DFT results

crystal; symmetry; method; density [g/cm^3]; E_hull (compound itself excluded from the hull) [meV per atom]; cohesive energy Ec [eV per atom]
Gd3Mo6O24Y; P1, no. 1; r2SCAN meta-GGA; 5.44; 0; 6.18